Simulation summary

compound, space group, case, method, substitution energy [eV]
rock-salt CdS, Fm-3m, "Er incorporated on the Cd sublattice (Er_Cd), substitution level 1/16", r2SCAN, -3.41